Simulation summary

crystal  case  theory  remark  result
Ti substituting for Ni at the coincidence interface of NiAl(110) with Si-terminated 3C-SiC(111)  one solute per 1.16 nm² of interface, lattice-matched at 10:14 surface cells with a 10.9° twist, mismatch strain of 1.4% and -0.6% taken up by SiC  DFT-r2SCAN  not checked against measurements; an idealized interface, with no sites tried inside the SiC  substitutional-solute segregation energy to the NiAl fracture surface from bulk NiAl (negative for favorable segregation) -0.99 eV
W on Ni sites at the coincidence-matched bcc Ta(110)/NiAl(110) interface  1 solute per 0.70 nm², 2:3 surface unit cell match, twist angle 0°, Ta strain 0.1% and 0.1%  DFT-r2SCAN  not checked against measurements; an idealized interface, with no sites tried inside the Ta; the conductor would break within itself first  free surface segregation energy, substitutional bulk NiAl reference, solute at the Ta fracture surface, negative for binding 0.40 eV